| crystal | symmetry | system | functional | electronic DOS in a window of about ±0.2 eV centered on the Fermi energy [states/eV per atom] |
|---|---|---|---|---|
| Bi$_2$Ga$_3$Sb | P3m1, trigonal | using the In$_3$SbBi$_2$ cell parameters | DFT (PBEsol) | 0.133 |
| ZnCNi3 | Pm-3m | - | r2SCAN+rVV10 | 0.807 |